monoclinic HfO2(-111) fluorinated to 18.3 F atoms/nm², surface O atom (bonded to 3 Hf; 3.2 Å below the adsorbate-free surface's top heavy atom) beside reacted InMe3 (split into C2H6In (on F) and CH3 (on Hf)), coverage 0.76 per nm²; HSE06 ΔSCF on r2SCAN+rVV10 geometries (remark: its lab check passed, but had no case like this; the surface is metastable, as it has a lower form; other products may be lower); BE(O 1s) relative to E_vac of the surface prior to adsorption (single-line experimental calibration): 537.65 eV; XPS chemical shift of O 1s from the substrate component: -0.30 eV
α-cristobalite SiO2(101) surface with 4.9 single silanol groups per nm², O atom (in Cl3H2HfO3Sn; bonded to H, Sn and Hf) of the adsorbed product of the step Sn-O-H* + HfCl4 → Sn-O-HfCl3* + HCl (earlier: SnCl4 binds at O-H and loses Cl as HCl, then H2O replaces the grafted group's Cl with OH, releasing HCl (three times)), coverage 0.61 per nm²; r2SCAN ΔSCF on r2SCAN+rVV10 geometries (remark: its lab check passed, but had no case like this; the product may have lower forms); BE(O 1s) relative to E_vac of the surface prior to adsorption (single-line experimental calibration): 538.54 eV; XPS chemical shift of O 1s from the substrate component: 0.57 eV; initial-state part of BE(O 1s) − BE(substrate O 1s): 0.76 eV; relaxation contribution to the O 1s chemical shift with respect to the substrate peak: -0.19 eV
amorphous Al2O3 layer between (110)-oriented tungsten electrodes with an additional 6.2 oxygen atoms per square nanometre, mean line of the regular O atoms 3 to 5.5 Å from the metal in the amorphous Al2O3 in a stack; PBEsol ΔSCF on r2SCAN geometries (remark: one small model of the interface; the stack has a lower, rebuilt form; the oxide's binding energies are probably too high); O 1s CEBE (zero at EF, scale calibrated to one measured line): 532.11 eV
amorphous Al2O3 bearing 7.2 OH groups per square nanometer, O atom (bonded to H and C; donating an H bond to O) of intact adsorbed hexafluoroacetylacetone (enol), coverage 0.90 per nm²; r2SCAN ΔSCF on r2SCAN+rVV10 geometries (remark: its lab check passed, but had no case like this; one small patch, and a learned potential made the glass; the surface is metastable, as it has a lower form); BE(O 1s) relative to E_vac of the surface prior to adsorption (single-line experimental calibration): 538.90 eV; XPS chemical shift of O 1s from the substrate component: 2.87 eV; initial-state part of BE(O 1s) − BE(substrate O 1s): 2.72 eV; relaxation contribution to the O 1s chemical shift with respect to the substrate peak: 0.15 eV
bare, unpassivated amorphous InGaZnO4, surface O atom (bonded to Ga and In, and to Mg of the adsorbate; 0.1 Å below the adsorbate-free surface's top heavy atom) beside intact adsorbed MgCp2, coverage 0.86 per nm²; HSE06 ΔSCF on r2SCAN+rVV10 geometries (remark: its lab check passed, but had no case like this; one small patch, and a learned potential made the glass; partly dissociated, with a bond stretched by over 18%; at best metastable, as a reacted form is lower); BE(O 1s) relative to E_vac of the surface prior to adsorption (single-line experimental calibration): 536.24 eV; XPS chemical shift of O 1s from the substrate component: 0.19 eV
pristine Rh(111), O atom (bonded to Ru, and to 2 Rh of the surface; one of 2 alike) of intact adsorbed RuO4, coverage 1.01 per nm²; RPBE ΔSCF on r2SCAN+rVV10 geometries (remark: its lab check passed, but had no case like this; partly dissociated, with a bond stretched by over 18%; at best metastable, as a reacted form is lower); oxygen 1s electron binding energy below the Fermi level after calibration against a single experimental peak: 529.70 eV
(2×1)-reconstructed Si(100) surface with each dimer atom capped by one Cl, O atom (in H2O, which has no bond to the surface; bonded to 2 H; donating an H bond to Cl) of reacted H2O2 (split into H2O (with no bond to the surface) and O (on Si)), coverage 0.85 per nm²; PBEsol ΔSCF on r2SCAN+rVV10 geometries (remark: other products may be lower); BE(O 1s) relative to E_vac of the surface prior to adsorption (single-line experimental calibration): 537.98 eV
fully oxygen-covered TiN(111), with the O adatoms extending the N sublattice and a third of them carrying H, O atom (in O2; bonded to O, and to Ti of the surface; one of 2 alike) of reacted O3 (split into O (on Ti) and O2 (on Ti)), coverage 1.08 per nm²; RPBE ΔSCF on r2SCAN+rVV10 geometries (remark: its lab check passed, but had no case like this; an idealized termination; other products may be lower); oxygen 1s electron binding energy below the Fermi level after calibration against a single experimental peak: 531.40 eV
metal-insulator-metal structure with Pt(111) electrodes and an amorphous SiO2 dielectric, O atom (bonded to 1 Si at 1.59 Å and 1 Pt at 2.00 Å with an angle of 132°; 1.8 Å into the amorphous SiO2 from the electrode's outer plane) in a stack; PBEsol ΔSCF on r2SCAN geometries (remark: atoms' shifts narrowly missed their lab check; one small model of the interface; the stack has a lower, rebuilt form; the oxide's binding energies are probably too high); O 1s CEBE (zero at EF, scale calibrated to one measured line): 529.62 eV
bare β-Ga2O3(010), surface O atom (bonded to 3 Ga; level with the surface's top heavy atom; one of 4 alike); PBEsol ΔSCF on r2SCAN+rVV10 geometries (remark: its lab check passed, but had no case like this; the surface is metastable, as it has a lower form); O 1s core ionization energy (vacuum-level reference, calibrated using one measured peak): 536.78 eV; XPS chemical shift of O 1s from the substrate component: 0.36 eV
Ir(111) with one fcc-bound O atom per four top-layer Ir atoms (2×2 periodicity), surface O atom (bonded to Ir, and to C of the adsorbate; 0.9 Å above the adsorbate-free surface's top heavy atom) beside reacted HCHO (split into CHO (on Ir and O) and H (on Ir)), coverage 0.98 per nm²; RPBE ΔSCF on r2SCAN+rVV10 geometries (remark: other products may be lower); oxygen 1s electron binding energy below the Fermi level after calibration against a single experimental peak: 531.38 eV
bare (10-10) face of AlN, O atom (bonded to Mo) of intact adsorbed MoO2Cl2, coverage 1.08 per nm²; r2SCAN ΔSCF on r2SCAN+rVV10 geometries (remark: its lab check passed, but had no case like this; partly dissociated, with a bond stretched by over 18%; at best metastable, as a reacted form is lower; less sure, as electrons probably drifted into a level that the hole pulls down); BE(O 1s) relative to E_vac of the surface prior to adsorption (single-line experimental calibration): 536.25 eV
Ru(0001) with a quarter monolayer of atomic oxygen adsorbed at hcp hollows in a (2×2) arrangement, O atom (bonded to H and C, and to Ru of the surface; donating an H bond to O) of intact adsorbed BuOH, coverage 0.99 per nm²; r2SCAN ΔSCF on r2SCAN+rVV10 geometries (remark: its lab check passed, but had no case like this); oxygen 1s electron binding energy below the Fermi level after calibration against a single experimental peak: 532.87 eV
Mo(110)-(2×1) with 0.5 ML of O in threefold hollow sites, O atom (bonded to C, and to 2 Mo of the surface) of intact adsorbed tricarbonyl(2,3-dimethylbutadiene)ruthenium, coverage 0.89 per nm²; r2SCAN ΔSCF on r2SCAN+rVV10 geometries (remark: its lab check passed, but had no case like this; at best metastable, as a reacted form is lower); oxygen 1s electron binding energy below the Fermi level after calibration against a single experimental peak: 531.26 eV
gaseous tetrakis(tert-butoxo)tin (Sn(OtBu)4), O atom (bonded to C and Sn; one of 4 alike), isolated molecule; PBEsol ΔSCF on r2SCAN+rVV10 geometries; O 1s core ionization energy (vacuum-level reference, calibrated using one measured peak): 536.54 eV; O 1s BE shift from O with 2 bonded H neighbors in H2O vapor: -3.36 eV
pristine W(110), O atom (in CO; bonded to C) of reacted tricarbonyl(2,3-dimethylbutadiene)ruthenium (split into C8H10O2Ru (on W) and CO (on W)), coverage 0.88 per nm²; RPBE ΔSCF on r2SCAN+rVV10 geometries (remark: its lab check passed, but had no case like this; other products may be lower); oxygen 1s electron binding energy below the Fermi level after calibration against a single experimental peak: 531.00 eV
TiN(001)/m-HfO2(010)/TiN(001) (+3.7 O/nm²), O atom (bonded to 1 Al at 1.87 Å, 2 Hf at 2.08 to 2.56 Å and 1 Ti at 2.08 Å; bonded to the added Al; 2.0 Å into the monoclinic HfO2(010) from the electrode's outer plane) at Al on N's site (2.4 Å into the monoclinic HfO2(010) from the electrode's outer plane) in a stack; PBEsol ΔSCF on r2SCAN geometries (remark: atoms' shifts narrowly missed their lab check; one small model of the interface; includes a wider rearrangement of the stack; atoms move off their sites; the oxide's binding energies are probably too high); O 1s CEBE (zero at EF, scale calibrated to one measured line): 531.17 eV
a-HfO2 between two Ti3AlC(001) contacts, O atom (bonded to 1 Al at 1.84 Å, 1 Hf at 1.95 Å and 1 Ti at 2.07 Å; 1.3 Å outside the electrode's outer plane) in a stack; PBEsol ΔSCF on r2SCAN geometries (remark: atoms' shifts narrowly missed their lab check; one small model of the interface; the stack's own moments are left out; the oxide's binding energies are probably too high); O 1s CEBE (zero at EF, scale calibrated to one measured line): 530.92 eV
bare (100) face of MgO, surface O atom (bonded to H and 5 Mg; donating an H bond to Cl; 0.1 Å above the adsorbate-free surface's top heavy atom) beside reacted HCl (split into Cl (on Mg) and H (on O)), coverage 0.71 per nm²; r2SCAN ΔSCF on r2SCAN+rVV10 geometries (remark: its lab check passed, but had no case like this; other products may be lower); BE(O 1s) relative to E_vac of the surface prior to adsorption (single-line experimental calibration): 535.98 eV; XPS chemical shift of O 1s from the substrate component: 2.11 eV; initial-state part of BE(O 1s) − BE(substrate O 1s): 1.74 eV; relaxation contribution to the O 1s chemical shift with respect to the substrate peak: 0.37 eV
gaseous butanal, O atom (bonded to C), isolated molecule; RPBE ΔSCF on r2SCAN+rVV10 geometries; O 1s core ionization energy (vacuum-level reference, calibrated using one measured peak): 538.15 eV; O 1s BE shift from O with 2 bonded H neighbors in H2O vapor: -1.75 eV
bare monoclinic ZrO2(-111), surface O atom (bonded to 2 Zr, and to Si of the adsorbate; 0.2 Å above the adsorbate-free surface's top heavy atom) beside reacted SiCl4 (split into Cl3Si (on O and Zr) and Cl (on Zr)), coverage 0.75 per nm²; HSE06 ΔSCF on r2SCAN+rVV10 geometries (remark: its lab check passed, but had no case like this; other products may be lower); BE(O 1s) relative to E_vac of the surface prior to adsorption (single-line experimental calibration): 536.73 eV; XPS chemical shift of O 1s from the substrate component: 1.55 eV
W(001)/Hf0.5Zr0.5O2 (orthorhombic)/W(001) + 6.0 O/nm², O atom (bonded to 2 W at 2.10 to 2.23 Å and 2 Hf at 2.19 to 2.40 Å; 1.6 Å into the orthorhombic Hf0.5Zr0.5O2 from the electrode's outer plane that the polarization points away from) in a stack; PBEsol ΔSCF on r2SCAN geometries (remark: atoms' shifts narrowly missed their lab check; one small model of the interface; the stack has a lower, rebuilt form; the oxide's binding energies are probably too high); O 1s CEBE (zero at EF, scale calibrated to one measured line): 530.43 eV
gaseous tetraisopropoxotitanium (Ti(OiPr)4), O atom (bonded to C and Ti; one of 4 alike), isolated molecule; PBEsol ΔSCF on r2SCAN+rVV10 geometries; O 1s core ionization energy (vacuum-level reference, calibrated using one measured peak): 536.44 eV; O 1s BE shift from O with 2 bonded H neighbors in H2O vapor: -3.47 eV
bare (111) face of Cu2O, surface O atom (bonded to 4 Cu; 2.5 Å below the surface's top heavy atom; one of 4 alike); r2SCAN ΔSCF on r2SCAN+rVV10 geometries (remark: its lab check passed, but had no case like this; another termination may be more stable; the surface is metastable, as it has a lower form); O 1s core ionization energy (vacuum-level reference, calibrated using one measured peak): 535.58 eV; XPS chemical shift of O 1s from the substrate component: -0.16 eV; initial-state part of BE(O 1s) − BE(substrate O 1s): -0.09 eV; relaxation contribution to the O 1s chemical shift with respect to the substrate peak: -0.07 eV